DFT results

| Crystal | Symmetry | Method | Result | experiment |
|---|---|---|---|---|
| Bi2 Mg1 O6 Sn1 | R3 | r2SCAN | density 8.17 g/cm³; energy above competing phases 31 meV/atom; cohesive energy 4.44 eV/atom | - |
| Hf7 O32 Os1 Zn16 | C2/m | r2SCANh | density 7.08 g/cm³; energy above competing phases 73 meV/atom | - |
| Lu7Y8RuO16(O2)8 | Cm | PBE0 | density 7.07 g/cm³; energy above competing phases 115 meV/atom | - |
| LiMoO2 | P-1 | r2SCAN | density 6.10 g/cm³; energy above competing phases -9 meV/atom; cohesive energy 5.33 eV/atom | - |
| Be1 Hg2 Te3 | Cmc21 | r2SCAN+rVV10 | density 7.36 g/cm³; energy above competing phases 13 meV/atom; cohesive energy 2.40 eV/atom | - |
| Ca5 N6 Si2 | C2/c | r2SCAN+rVV10 | density 3.10 g/cm³; energy above competing phases -29 meV/atom; cohesive energy 5.21 eV/atom | - |
| Pd5 Te7 | C2/m | r2SCAN+rVV10 | density 8.27 g/cm³; energy above competing phases 108 meV/atom; cohesive energy 3.57 eV/atom; states at Fermi level 0.50 per eV per atom | - |
| Al3 B6 Co20 | Fm-3m | r2SCAN | density 7.83 g/cm³; energy above competing phases 36 meV/atom; cohesive energy 5.11 eV/atom; states at Fermi level 0.86 per eV per atom | - |
| Ni1 Rh1 Sm2 | P21/m | r2SCAN | density 8.94 g/cm³; energy above competing phases 0 meV/atom; states at Fermi level 0.60 per eV per atom | - |
| stannite Cu2ZnSiTe4 | I-42m | r2SCAN+rVV10 | density 5.80 g/cm³; energy above competing phases 11 meV/atom; cohesive energy 3.30 eV/atom | density = 5.77 g/cm³ (stannite, 300 K, X-ray) |
| ordered ZnSe0.5S0.5 | P-4m2 | r2SCAN+D4 | density 4.81 g/cm³; energy above competing phases 10 meV/atom | - |
| Fe3Ge2 | R-3m | r2SCAN | density 7.53 g/cm³; energy above competing phases 24 meV/atom; cohesive energy 4.39 eV/atom; states at Fermi level 0.51 per eV per atom | - |
| Ga4 In12 Ir2 O15 | Pnn2 | r2SCAN | density 7.54 g/cm³; energy above competing phases -13 meV/atom; cohesive energy 4.49 eV/atom | - |
| Mg8 O16 V5 | C2/m | r2SCAN+U | density 4.03 g/cm³; energy above competing phases 104 meV/atom | - |
| Cd1 Cu2 Se2 Sn1 Te2 | C2 | r2SCAN+rVV10 | density 5.96 g/cm³; energy above competing phases 24 meV/atom; cohesive energy 3.26 eV/atom | - |
| Ag1 Cd2 Ga1 S4 | I-42m | r2SCAN+rVV10 | density 4.77 g/cm³; energy above competing phases 1 meV/atom; cohesive energy 3.35 eV/atom | Ag1 Cd2 Ga1 S4 (orthorhombic, Pmn21): density = 4.726 g/cm³ (X-ray density) |